{"formula": "monoclinic InScAl2O6", "sg": "Cm", "xc": "DFT (PBEsol)", "volume [Å³ per atom]": 11}
{"formula": "rhombohedral Ta3Co8Al", "sg": "R3m", "case": "under 5 GPa", "xc": "PET-OMat-S (machine-learned potential)", "volume [Å³ per atom]": 12}